Sr2HfSnO6 [Fm-3m] was studied in r²SCAN, where its theoretical band gap equals 4.85 eV.
Within HSE06, a sheet of Zr2SnPtSe8 (on the lattice of Zr2SnPtS8) is found to have a theoretical band gap of 0.77 eV.